At the DFT-r2SCAN level, BaZn$_{2}$Ga$_{2}$ in I4/mmm, No. 139 shows an interband part of Im ε(ω) at a photon energy of 0.5 eV of 34, an interband part of Im ε(ω) at a photon energy of 0.75 eV of 22, an interband part of Im ε(ω) at a photon energy of 1 eV of 17, an interband part of Im ε(ω) at a photon energy of 1.25 eV of 16, an interband part of Im ε(ω) at a photon energy of 1.5 eV of 16 and an interband part of Im ε(ω) at a photon energy of 2 eV of 18.
At the DFT-r2SCAN level, NbV$_{4}$W$_{3}$ in Pmmm, No. 47 shows an interband part of Im ε(ω) at a photon energy of 0.5 eV of 58, an interband part of Im ε(ω) at a photon energy of 0.75 eV of 25, an interband part of Im ε(ω) at a photon energy of 1 eV of 22, an interband part of Im ε(ω) at a photon energy of 1.25 eV of 22, an interband part of Im ε(ω) at a photon energy of 1.5 eV of 22 and an interband part of Im ε(ω) at a photon energy of 2 eV of 25.
According to DFT-r2SCAN, Ag4Au2Sn in C2/m has an interband part of Im ε(ω) at a photon energy of 0.5 eV of 43, an interband part of Im ε(ω) at a photon energy of 0.75 eV of 46, an interband part of Im ε(ω) at a photon energy of 1 eV of 43, an interband part of Im ε(ω) at a photon energy of 1.25 eV of 32, an interband part of Im ε(ω) at a photon energy of 1.5 eV of 31 and an interband part of Im ε(ω) at a photon energy of 2 eV of 18.
According to DFT-r2SCAN, BaMg$_{3}$In$_{2}$ in P6$_{3}$/mmc, No. 194 has an interband part of Im ε(ω) at a photon energy of 0.5 eV of 69, an interband part of Im ε(ω) at a photon energy of 0.75 eV of 39, an interband part of Im ε(ω) at a photon energy of 1 eV of 20, an interband part of Im ε(ω) at a photon energy of 1.25 eV of 27, an interband part of Im ε(ω) at a photon energy of 1.5 eV of 31 and an interband part of Im ε(ω) at a photon energy of 2 eV of 18.
At the r2SCAN+rVV10 level, Ba$_{2}$GaGeAs in Pmmn, No. 59 shows an interband part of Im ε(ω) at a photon energy of 3 eV of 8.7 and an interband part of Im ε(ω) at a photon energy of 5 eV of 9.0.
According to DFT-r2SCAN, IrInSn in F$\bar{4}$3m, No. 216 has an interband part of Im ε(ω) at a photon energy of 0.5 eV of 17, an interband part of Im ε(ω) at a photon energy of 0.75 eV of 30, an interband part of Im ε(ω) at a photon energy of 1 eV of 19, an interband part of Im ε(ω) at a photon energy of 1.25 eV of 9.7, an interband part of Im ε(ω) at a photon energy of 1.5 eV of 6.0 and an interband part of Im ε(ω) at a photon energy of 2 eV of 7.7.
At the DFT-r2SCAN level, ZrTi$_{2}$S in Pnma, No. 62 shows an interband part of Im ε(ω) at a photon energy of 3 eV of 17 and an interband part of Im ε(ω) at a photon energy of 5 eV of 7.4.
At the DFT-r2SCAN level, Ag$_{7}$Au$_{5}$ in Pmm2, No. 25 shows an interband part of Im ε(ω) at a photon energy of 0.5 eV of 64, an interband part of Im ε(ω) at a photon energy of 0.75 eV of 18, an interband part of Im ε(ω) at a photon energy of 1 eV of 7.5, an interband part of Im ε(ω) at a photon energy of 1.25 eV of 3.7, an interband part of Im ε(ω) at a photon energy of 1.5 eV of 2.1 and an interband part of Im ε(ω) at a photon energy of 2 eV of 0.91.
According to DFT-r2SCAN, SrMg$_{2}$Au$_{3}$ in Cmcm, No. 63 has an interband part of Im ε(ω) at a photon energy of 3 eV of 6.3 and an interband part of Im ε(ω) at a photon energy of 5 eV of 4.1.
At the DFT-r2SCAN level, ZrTiPdCu in P4mm, No. 99 shows an interband part of Im ε(ω) at a photon energy of 3 eV of 13 and an interband part of Im ε(ω) at a photon energy of 5 eV of 8.3.
According to DFT-r2SCAN, Sc$_{4}$Ag in I4/mmm, No. 139 has an interband part of Im ε(ω) at a photon energy of 0.5 eV of 53, an interband part of Im ε(ω) at a photon energy of 0.75 eV of 35, an interband part of Im ε(ω) at a photon energy of 1 eV of 26, an interband part of Im ε(ω) at a photon energy of 1.25 eV of 22, an interband part of Im ε(ω) at a photon energy of 1.5 eV of 17 and an interband part of Im ε(ω) at a photon energy of 2 eV of 13.
According to DFT-r2SCAN, Y$_{2}$Pd$_{21}$Si$_{6}$ in Fm$\bar{3}$m, No. 225 has an interband part of Im ε(ω) at a photon energy of 3 eV of 12 and an interband part of Im ε(ω) at a photon energy of 5 eV of 5.8.
At the DFT-r2SCAN level, Ba$_{2}$Zn$_{5}$Ge$_{3}$ in Ibam, No. 72 shows an interband part of Im ε(ω) at a photon energy of 3 eV of 17 and an interband part of Im ε(ω) at a photon energy of 5 eV of 6.9.
According to DFT-r2SCAN, Hf$_{2}$TiC$_{3}$ in Pnma, No. 62 has an interband part of Im ε(ω) at a photon energy of 0.5 eV of 30, an interband part of Im ε(ω) at a photon energy of 0.75 eV of 32, an interband part of Im ε(ω) at a photon energy of 1 eV of 25, an interband part of Im ε(ω) at a photon energy of 1.25 eV of 21, an interband part of Im ε(ω) at a photon energy of 1.5 eV of 18 and an interband part of Im ε(ω) at a photon energy of 2 eV of 15.
At the DFT-r2SCAN level, Ta$_{2}$Ni$_{3}$Rh$_{3}$ in Pmmm, No. 47 shows an interband part of Im ε(ω) at a photon energy of 3 eV of 31 and an interband part of Im ε(ω) at a photon energy of 5 eV of 9.5.
According to DFT-r2SCAN, La$_{2}$AgZn$_{4}$Ga$_{3}$ in P$\bar{4}$m2, No. 115 has an interband part of Im ε(ω) at a photon energy of 0.5 eV of 71, an interband part of Im ε(ω) at a photon energy of 0.75 eV of 37, an interband part of Im ε(ω) at a photon energy of 1 eV of 29, an interband part of Im ε(ω) at a photon energy of 1.25 eV of 23, an interband part of Im ε(ω) at a photon energy of 1.5 eV of 21 and an interband part of Im ε(ω) at a photon energy of 2 eV of 21.
According to DFT-r2SCAN, LaAu$_{4}$Sn$_{6}$ in I$\bar{4}$2m, No. 121 has an interband part of Im ε(ω) at a photon energy of 3 eV of 14 and an interband part of Im ε(ω) at a photon energy of 5 eV of 4.2.
At the r2SCAN+U level, LuNi$_{7}$O$_{12}$ in Im$\bar{3}$, No. 204 shows an interband part of Im ε(ω) at a photon energy of 0.5 eV of 24, an interband part of Im ε(ω) at a photon energy of 0.75 eV of 15, an interband part of Im ε(ω) at a photon energy of 1 eV of 9.0, an interband part of Im ε(ω) at a photon energy of 1.25 eV of 10, an interband part of Im ε(ω) at a photon energy of 1.5 eV of 8.4 and an interband part of Im ε(ω) at a photon energy of 2 eV of 5.9.
At the DFT-r2SCAN level, Ca$_{2}$AuZn$_{4}$Si$_{3}$ in P$\bar{4}$m2, No. 115 shows an interband part of Im ε(ω) at a photon energy of 0.5 eV of 22, an interband part of Im ε(ω) at a photon energy of 0.75 eV of 19, an interband part of Im ε(ω) at a photon energy of 1 eV of 19, an interband part of Im ε(ω) at a photon energy of 1.25 eV of 14, an interband part of Im ε(ω) at a photon energy of 1.5 eV of 14 and an interband part of Im ε(ω) at a photon energy of 2 eV of 15.
At the DFT-r2SCAN level, Ta$_{2}$TeSe$_{2}$ in P2$_{1}$/m, No. 11 shows an interband part of Im ε(ω) at a photon energy of 3 eV of 11 and an interband part of Im ε(ω) at a photon energy of 5 eV of 10.
At the DFT-r2SCAN level, Au$_{2}$Ga in P2$_{1}$/m, No. 11 shows an interband part of Im ε(ω) at a photon energy of 0.5 eV of 76, an interband part of Im ε(ω) at a photon energy of 0.75 eV of 46, an interband part of Im ε(ω) at a photon energy of 1 eV of 34, an interband part of Im ε(ω) at a photon energy of 1.25 eV of 23, an interband part of Im ε(ω) at a photon energy of 1.5 eV of 19 and an interband part of Im ε(ω) at a photon energy of 2 eV of 19.
At the DFT-r2SCAN level, La$_{2}$RhCu$_{3}$Sn$_{4}$ in P$\bar{4}$m2, No. 115 shows an interband part of Im ε(ω) at a photon energy of 0.5 eV of 74, an interband part of Im ε(ω) at a photon energy of 0.75 eV of 36, an interband part of Im ε(ω) at a photon energy of 1 eV of 26, an interband part of Im ε(ω) at a photon energy of 1.25 eV of 23, an interband part of Im ε(ω) at a photon energy of 1.5 eV of 23 and an interband part of Im ε(ω) at a photon energy of 2 eV of 17.
According to r2SCAN+rVV10, BaLaIr in P$\bar{3}$m1, No. 164 has an interband part of Im ε(ω) at a photon energy of 3 eV of 9.6 and an interband part of Im ε(ω) at a photon energy of 5 eV of 6.1.
According to DFT-r2SCAN, CaNiSi2 in R-3m has an interband part of Im ε(ω) at a photon energy of 0.5 eV of 7.7, an interband part of Im ε(ω) at a photon energy of 0.75 eV of 12, an interband part of Im ε(ω) at a photon energy of 1 eV of 14, an interband part of Im ε(ω) at a photon energy of 1.25 eV of 14, an interband part of Im ε(ω) at a photon energy of 1.5 eV of 12 and an interband part of Im ε(ω) at a photon energy of 2 eV of 10.